Simulation summary

At the HSE06 hybrid DFT level, F_S in 2H-tungsten disulphide [P63/mmc, no. 194] shows a distance from the F atom to its nearest neighbour, W (charge 0) of 2.14 Å and a displacement of the F atom from the lattice site (charge 0) of 0.40 Å. At the transition-state theory on RPBE with r2SCAN+rVV10's prefactor level, a single Cu adatom on two layers of pseudomorphic Ru on Ir(111) (remark: not checked against measurements; the added element's arrangement is assumed; only a scale, as the barrier is under 3 kT) shows a rate per path of hopping in the easiest direction (100 °C) of 1.1e+11 s⁻¹, a rate per path of hopping in the easiest direction (250 °C) of 2.5e+11 s⁻¹ and a rate per path of hopping in the easiest direction (400 °C) of 4.1e+11 s⁻¹. At the RPBE level, interstitial C at an asymmetric Σ33 GB in bcc Mo, 33.6° (-2 -13 5)/(-3 -3 2) (site ranked 40 of 76 from the most stable by a learned potential, 0.72 solute atoms per nm²) (remark: not checked against measurements) shows a segregation energy from its most stable site in bulk Mo (negative if bound) of -0.95 eV. According to PBEsol (partly with r2SCAN force constants) + T-matrix and Boltzmann transport, As_O in magnesia (MgO) [Fm-3m, no. 225] (charge +1, 2 unpaired electrons, no free-carrier scattering, 1e20 defects/cm³) (remark: the same calculation in r2SCAN missed its lab check on dopants that give free carriers; leaves out scattering by the defect's spin or reorientation) has a lattice thermal conductivity at 300 K (with only the defect's mass change) of 45.2 W/(m K). According to transition-state theory on HSE06-D3(BJ)//r2SCAN+rVV10, the reaction OH* + Hthd → thd* + H2O (Hthd = 2,2,6,6-tetramethyl-3,5-heptanedione (enol)) on amorphous HfO2 with 6.7 OH per nm² (2.39 nm² cell, gas at 10 Pa) (remark: r2SCAN+rVV10 missed its lab check on sticking probabilities; no saddle was found; one patch of a glass that a learned potential made; with estimated vibrations) has a log10 of the reaction probability per collision (250 °C) of 0.0. According to r2SCAN meta-GGA, an Al_Si-H_i pair in alpha-quartz silicon dioxide [P3221, no. 154] (charge 0) (remark: such values missed their lab check) has an initial-state Si 2p binding-energy shift from the perfect crystal (one atom 3.9 Å from the defect's centre, the lower in value of 2 sorts there) of 0.20 eV and an initial-state Si 2p binding-energy shift from the perfect crystal (one atom 3.9 Å from the defect's centre, the higher in value of 2 sorts there) of 0.28 eV. According to HSE06 hybrid DFT, Sb_Si in sinoite (disilicon dinitride oxide) (charge 0, spin 1/2, about C1 symmetry, nucleus: Si with 1 O at 1.63 Å and 3 N at 1.69 to 1.72 Å, 3.07 Å from the atom with the most spin) (remark: the isotropic part lacks core polarization) has an isotropic ²⁹Si hyperfine coupling a of 8.31 MHz and an axial ²⁹Si hyperfine coupling b (A∥ = a + 2b) of -0.81 MHz. According to PBEsol on r2SCAN+rVV10 geometries, anatase TiO2:Ga,Sb (2 Ga and 2 Sb at Ti sites, 8-formula-unit cell) (lowest arrangement found, stress-free, space group P2, the ideal anatase cell's axes a ≤ b) (remark: not checked against measurements) has a mean Born effective charge of Sb along a of 5.71 e, a mean Born effective charge of Sb along b of 5.71 e, a mean Born effective charge of Sb along c of 4.80 e, a mean Born effective charge of Ti along a of 5.30 e, a mean Born effective charge of Ti along b of 5.30 e and a mean Born effective charge of Ti along c of 5.26 e. According to r2SCAN+rVV10, tetragonal (P42/nmc) HfO2 with Al on 6.25% of the cation sites and compensating vacancies on 1.56% of the O sites (clamped to the polar phase's (111) plane at -2% biaxial strain, in its own lowest orientation, one quasi-random Hf30Al2O63 cell) (remark: not checked against measurements; the tetragonal cell is distorted, and is tetragonal only on average) has a theoretical band gap (counting any defect levels) of 4.70 eV. At the r2SCAN + Boltzmann transport with a constant mean free path level, Ca2Os3B5 [C2] (r2SCAN structure, axes b < c < a) (remark: not checked against measurements) shows a transverse orbital magnetoresistance Δρ/ρ (averaged over three axes, with field times mean free path at 100 T nm) of 0.66 %, a transverse orbital magnetoresistance Δρ/ρ (averaged over three axes, with field times mean free path at 1000 T nm) of 23 %, a longitudinal orbital magnetoresistance Δρ/ρ (averaged over three axes, with field times mean free path at 100 T nm) of 0.60 % and a longitudinal orbital magnetoresistance Δρ/ρ (averaged over three axes, with field times mean free path at 1000 T nm) of 26 %. At the HSE06 hybrid DFT level, single hydrogen atom at an oxygen vacancy site in amorphous In-Ga-Zn oxide, cation ratio In:Ga:Zn = 3:1:2 (mean over 3 sites with 2 In + 1 Ga + 1 Zn around the site, Fermi level at the conduction band minimum, against ½O2 and ½H2) (remark: a learned potential made the glass; not checked against measurements) shows a formation energy (charge +1) of 2.87 eV. According to ωB97M-V//ωB97X-D3(BJ), dissociative electron ionisation of an isolated SiF2ClI molecule into SiF2Cl⁺, atomic iodine and 2 outgoing electrons (remark: not checked against measurements) has a thermochemical threshold energy at 0 K of 11.73 eV. According to LAK + Boltzmann transport with a constant relaxation time, LaNiP (lanthanum nickel phosphide) [P63/mmc, no. 194] (r2SCAN structure) (remark: the same calculation in r2SCAN missed its lab check on Hall coefficients for a constant mean free path; so anisotropic that a polycrystal's value can lie far from the mean) has an ordinary weak-field Hall coefficient at 295 K (negative if electron-like) (field along a) of 5.86 ×10⁻¹⁰ m³/C, an ordinary weak-field Hall coefficient at 295 K (negative if electron-like) (field along c) of 10.2 ×10⁻¹⁰ m³/C and an ordinary weak-field Hall coefficient at 295 K (negative if electron-like) (averaged over directions) of 7.31 ×10⁻¹⁰ m³/C. According to transition-state theory on HSE06-D3(BJ)//r2SCAN+rVV10, the reaction O-H* + Hf(NMe2)4 → O-Hf(NMe2)3* + HNMe2 (Hf(NMe2)4 = tetrakis(dimethylamido)hafnium) at a full inhibitor layer of trimethoxy(propyl)silane (bound by Si(nPr)(OMe)3 + H* → SiC5H13O2* + CH4O; 2.0 per nm²), less one molecule per cell, on amorphous WO3 with 4.1 OH per nm² (a model of tungsten's native oxide) (1.46 nm² cell, gas at 10 Pa) (remark: not checked against measurements; from a constrained structure, not a true saddle; one patch of a glass that a learned potential made; with estimated vibrations) has a Arrhenius activation energy of the reaction from the adsorbed state (250 °C) of 0.22 eV, a log10 of the rate constant of the reaction from the adsorbed state in s⁻¹ (250 °C) of 7.8, a log10 of the reverse rate constant in s⁻¹ (250 °C) of 2.1 and a log10 of the reaction probability per collision (250 °C) of -1.5. At the DFT-LDA level, Al-doped rutile TiO2 with 2 Al replacing Ti and 1 O vacancy per 8 formula units (lowest arrangement found, (100) film at +1% biaxial strain, space group P1, the ideal rutile cell's axes) (remark: not checked against measurements) shows a lattice constant a of 4.450 Å, a lattice constant b of 4.549 Å, a lattice constant c of 2.957 Å, a volume per formula unit of 29.92 Å³ and a largest deviation of a cell angle from 90° of 1.8 degrees. According to HSE06 ΔSCF on r2SCAN geometries, an O atom (neighbours Zn at 1.91 Å (which has 4 O), Zn at 2.06 Å (5 O), Zn at 2.08 Å (4 O), In at 2.15 Å (5 O)) in amorphous In-Zn oxide (In:Zn = 1:3) (defect-free, quenched sample 1) (remark: not checked against measurements; a learned potential made the glass) has a core-level O 1s binding-energy shift (relative to its element's mean in the defect-free film) of -0.30 eV. According to r2SCAN+rVV10, a surface O atom (bonded to 3 Ti; 1.9 Å below the surface's top heavy atom; one of 12 alike) of fluorinated rutile TiO2(110) with terminal and bridging F coverages of 5.2 and 5.2 nm⁻² (remark: one of several forms of this termination; the surface is metastable, as it has a lower form) has a shortest bond length O-Ti of 1.92 Å and a longest bond length O-Ti of 2.02 Å. According to harmonic transition-state theory on rev-vdW-DF2, the reaction AlH(CH3)2* + RuCl4* → AlH(CH3)2Cl* + RuCl3* on Al-terminated RuAl(100) (remark: this method missed its lab check on barriers) has a log10 of the forward rate constant in s⁻¹ (200 °C, per site at unit coverages) of 6.9, a log10 of the forward rate constant in s⁻¹ (300 °C, per site at unit coverages) of 7.9 and a log10 of the forward rate constant in s⁻¹ (400 °C, per site at unit coverages) of 8.6. At the RPBE on r2SCAN+rVV10 geometries level, one V adatom on freestanding monolayer h-BN with a ring vacancy of six atoms whose 6 edge atoms each bear one H (remark: not checked against measurements) shows a barrier to pass through the sheet from where it lands of 0.52 eV. According to PBEsol (partly with r2SCAN force constants) + T-matrix and Boltzmann transport, carbon vacancies in 4H-carborundum (4H polytype, hexagonal (h) C site, charge +2, no free-carrier scattering, averaged over directions) (remark: the same calculation in r2SCAN missed its lab check on dopants that give free carriers; the defect's scattering is probably a little low; from a small supercell, whose images affect the defect strongly; a lower structure may have been missed; this charge state may not be the stable one) has a lattice thermal conductivity at 300 K (1e17 defects/cm³) of 423 W/(m K), a lattice thermal conductivity at 300 K (1e18 defects/cm³) of 405 W/(m K), a lattice thermal conductivity at 300 K (1e19 defects/cm³) of 319 W/(m K) and a lattice thermal conductivity at 300 K (1e20 defects/cm³) of 170 W/(m K). According to r2SCAN meta-GGA, O diffusing interstitially in gold (Au) [Fm-3m, no. 225] (at the highest saddle for diffusion in three dimensions, O next to 6 Au) has a vibrational energy ħω of O in the fixed host (lower of two modes across the path) of 44 meV and a vibrational energy ħω of O in the fixed host (higher of two modes across the path) of 44 meV. At the PBEsol + Boltzmann transport with electron-phonon scattering level, Heusler ScPd2Sn (remark: the same calculation in r2SCAN missed its lab check) shows a phonon-limited resistivity at 295 K of 52.1 μΩ cm and an electron mean free path at 295 K, as ρλ over the phonon-limited resistivity of 2.70 nm. According to HSE06 on r2SCAN geometries (VASP), boron replacing gallium at the intrinsic stacking fault on the (111) plane in gallium(III) phosphide (GaP) [F-43m, no. 216] (charge 0) (remark: not checked against measurements) has a segregation energy (on the site nearest the fault plane, negative if bound) of 0.044 eV and a segregation energy (on the lowest site near the fault, negative if bound) of -0.008 eV. At the r2SCAN-D4//ωB97X-D3(BJ) level, the gas-phase silylation IrCp(CO)2 + SiH4 → Ir(SiH3)(CO)2 + CpH (remark: not checked against measurements) shows a reaction enthalpy at 298 K of 136.4 kJ/mol.